Crystal  Case  Functional  Remark  Result
rearranged a-Si3N4 slab with NH2 and NH species  one impact of a neutral 25 eV Ne atom, at normal incidence, lateral offsets 1.12 Å from N (4.2 Å down from the top) and 0.41 Å from Si (5.2 Å down from the top), surface at 0 K  r2SCAN molecular dynamics  one trajectory, not a mean; a learned potential made the glass  kinetic energy of all atoms neither sputtered nor reflected at the end of the run (257 fs) 5.46 eV; final ΔE_pot (t = 257 fs) 4.55 eV; energy dissipated by the damping representing the surrounding solid by the end of the 257 fs run 11.18 eV
α-cristobalite SiO2(101) slab bearing 4.9 NH2 per square nanometer of surface  band of the antisymmetric N-H stretch of weakly hydrogen-bonded NH2 bonded to Si (2 modes per cell) at the reacting site after the step N-H* + HfCl4 → N-HfCl3* + HCl, cell area 1.6 nm²  r2SCAN+rVV10  such values missed their lab check in r2SCAN+rVV10; one of several forms of this termination; the product may have lower forms  intensity-weighted mean harmonic frequency 3584 cm-1; harmonic frequency with H replaced by D 2638 cm-1